First-principles data

At the PET-OMAD-S (machine-learned potential) level, Al2Sc3BN6 (P3m1) shows a formation energy of -1.3 eV/atom. According to DFT (PBE), GaInSc8N10 (P-1) has a formation energy of -1.5 eV/atom.